Computed values

At the r2SCAN level, AlAu6Zr2 in No. 12 shows a resistivity times mean free path along worst axis of 31.4 ×10⁻¹⁶ Ω m².
According to r2SCAN, ZrPd12Sn3 in P4/mmm has a calculated band gap of 0.0 eV.
At the r²SCAN+rVV10 level, K2TiOSe2 in C2/m shows a mean Bader basin volume (K) of 22.8 Å³, a mean Bader basin volume (Ti) of 10.2 Å³, a mean Bader basin volume (O) of 21.4 Å³ and a mean Bader basin volume (Se) of 46.0 Å³.
At the HSE06 level, GaSrGeH in No. 156 shows a calculated band gap of 1.0 eV.